DFT results

the gas-phase reaction MgCl(NCO) → MgCl + NCO was studied in r2SCAN-D4//PBE0-D3(BJ) (remark: not checked against measurements), where its ΔH_diss(298 K) of the bond equals 440.6 kJ mol⁻¹. Within ωB97M-V//PBE0-D3(BJ), the gas-phase reaction GaCl2(NSi2H6) → GaCl2 + NSi2H6 (NSi2H6: disilylamido) (remark: not checked against measurements) is found to have a ΔH_diss(298 K) of the bond of 379.6 kJ mol⁻¹, a ΔG_r at 298 K and 1 bar of 322 kJ mol⁻¹, a ΔG_r at 500 K and 1 bar of 283 kJ mol⁻¹ and a ΔG_r at 700 K and 1 bar of 245 kJ mol⁻¹. the gas-phase reaction SiMe3 → SiMe2 + Me was studied in ωB97M-V//PBE0-D3(BJ), where its ΔH_diss(298 K) of the bond equals 256.9 kJ mol⁻¹, its ΔG_r at 298 K and 1 bar equals 209 kJ mol⁻¹, its ΔG_r at 500 K and 1 bar equals 177 kJ mol⁻¹ and its ΔG_r at 700 K and 1 bar equals 145 kJ mol⁻¹. Within r2SCAN-D4//PBE0-D3(BJ), the gas-phase reaction Cu(nacnac)(py) → Cu(nacnac) + pyridine (nacnac: N,N'-dimethyl-2,4-pentanediiminato, py: pyridine) (remark: this method missed its lab check) is found to have a ΔH_diss(298 K) of the bond of 116.9 kJ mol⁻¹. the gas-phase reaction SbCl2I → SbCl2 + I was studied in CCSD(T)//PBE0-D3(BJ), where its ΔH_diss(298 K) of the bond equals 205.8 kJ mol⁻¹. Within CCSD(T)//PBE0-D3(BJ), the gas-phase reaction Ti(vinyl)(OMe)3 → Ti(OMe)3 + vinyl (remark: not checked against measurements) is found to have a ΔH_diss(298 K) of the bond of 278.1 kJ mol⁻¹. the gas-phase reaction YCp3(NH3) → YCp3 + NH3 was studied in ωB97M-V//PBE0-D3(BJ) (remark: not checked against measurements), where its ΔH_diss(298 K) of the bond equals 77.9 kJ mol⁻¹, its ΔG_r at 298 K and 1 bar equals 37 kJ mol⁻¹, its ΔG_r at 500 K and 1 bar equals 10 kJ mol⁻¹ and its ΔG_r at 700 K and 1 bar equals -16 kJ mol⁻¹. the gas-phase reaction TaCl3 → TaCl2 + Cl was studied in PBE0-D3(BJ) (remark: a ground state's spin is unsure), where its ΔH_diss(298 K) of the bond equals 454.4 kJ mol⁻¹ and its reaction entropy change at 298 K, 1 bar equals 128 J/(mol K). the gas-phase reaction Zr(NMe2)4(SMe2) → Zr(NMe2)4 + Me2S was studied in ωB97M(2)//PBE0-D3(BJ) (remark: not checked against measurements), where its ΔH_diss(298 K) of the bond equals 41.6 kJ mol⁻¹. the gas-phase reaction SbMe2(NHMe) → SbMe2 + NHMe was studied in r2SCAN-D4//PBE0-D3(BJ) (remark: not checked against measurements), where its ΔH_diss(298 K) of the bond equals 224.4 kJ mol⁻¹. the gas-phase reaction WCl5(NHMe) → WCl5 + NHMe was studied in CCSD(T)//PBE0-D3(BJ) (remark: not checked against measurements; spin-orbit coupling is treated only roughly), where its ΔH_diss(298 K) of the bond equals 224.8 kJ mol⁻¹. the gas-phase reaction TaCl4(OSiMe3) → TaCl4 + OSiMe3 was studied in CCSD(T)//PBE0-D3(BJ) (remark: not checked against measurements), where its ΔH_diss(298 K) of the bond equals 480.9 kJ mol⁻¹. the gas-phase reaction Pb(NMe2) → Pb + NMe2 was studied in ωB97M(2)//PBE0-D3(BJ) (remark: not checked against measurements; spin-orbit coupling is treated only roughly), where its ΔH_diss(298 K) of the bond equals 148.1 kJ mol⁻¹. the gas-phase reaction CrBr2 → CrBr + Br was studied in ωB97M-V//PBE0-D3(BJ), where its ΔH_diss(298 K) of the bond equals 296.3 kJ mol⁻¹, its ΔG_r at 298 K and 1 bar equals 263 kJ mol⁻¹, its ΔG_r at 500 K and 1 bar equals 240 kJ mol⁻¹ and its ΔG_r at 700 K and 1 bar equals 216 kJ mol⁻¹. Within ωB97M-V//PBE0-D3(BJ), the gas-phase reaction Cu(C5Me5)2 → Cu(C5Me5) + C5Me5 (remark: not checked against measurements; the functionals disagree widely) is found to have a ΔH_diss(298 K) of the bond of 201.9 kJ mol⁻¹, a ΔG_r at 298 K and 1 bar of 148 kJ mol⁻¹, a ΔG_r at 500 K and 1 bar of 108 kJ mol⁻¹ and a ΔG_r at 700 K and 1 bar of 67 kJ mol⁻¹. Within ωB97M(2)//PBE0-D3(BJ), the gas-phase reaction AlMeCl2 → AlMeCl + Cl (remark: not checked against measurements) is found to have a ΔH_diss(298 K) of the bond of 496.5 kJ mol⁻¹. the gas-phase reaction GaMe3(NH3) → GaMe3 + NH3 was studied in ωB97M(2)//PBE0-D3(BJ) (remark: this method missed its lab check), where its ΔH_diss(298 K) of the bond equals 67.0 kJ mol⁻¹. Within r2SCAN-D4//PBE0-D3(BJ), the gas-phase reaction WF2(OH)4 → WF(OH)4 + F is found to have a ΔH_diss(298 K) of the bond of 480.7 kJ mol⁻¹. Within r2SCAN-D4//PBE0-D3(BJ), the gas-phase reaction Sc(hmds)3 → Sc(hmds)2 + hmds (hmds: bis(trimethylsilyl)amido) (remark: not checked against measurements) is found to have a ΔH_diss(298 K) of the bond of 442.3 kJ mol⁻¹. the gas-phase reaction W(C2H4)(CO)5 → W(C2H4)(CO)4 + CO was studied in CCSD(T)//PBE0-D3(BJ), where its ΔH_diss(298 K) of the bond equals 153.3 kJ mol⁻¹. the gas-phase reaction Mo(C2Me2)(CO)5 → Mo(C2Me2)(CO)4 + CO (C2Me2: 2-butyne) was studied in PBE0-D3(BJ) (remark: this method missed its lab check), where its ΔH_diss(298 K) of the bond equals 95.8 kJ mol⁻¹ and its reaction entropy change at 298 K, 1 bar equals 147 J/(mol K). the gas-phase reaction AlMe2F → AlMe2 + F was studied in r2SCAN-D4//PBE0-D3(BJ) (remark: not checked against measurements), where its ΔH_diss(298 K) of the bond equals 657.4 kJ mol⁻¹. Within ωB97M-V//PBE0-D3(BJ), the gas-phase reaction W(OMe)5 → W(OMe)4 + OMe (remark: not checked against measurements) is found to have a ΔH_diss(298 K) of the bond of 303.2 kJ mol⁻¹, a ΔG_r at 298 K and 1 bar of 256 kJ mol⁻¹, a ΔG_r at 500 K and 1 bar of 223 kJ mol⁻¹ and a ΔG_r at 700 K and 1 bar of 190 kJ mol⁻¹. the gas-phase reaction Hf(OMe)4(PH3) → Hf(OMe)4 + PH3 was studied in PBE0-D3(BJ) (remark: not checked against measurements), where its ΔH_diss(298 K) of the bond equals 13.6 kJ mol⁻¹ and its reaction entropy change at 298 K, 1 bar equals 113 J/(mol K).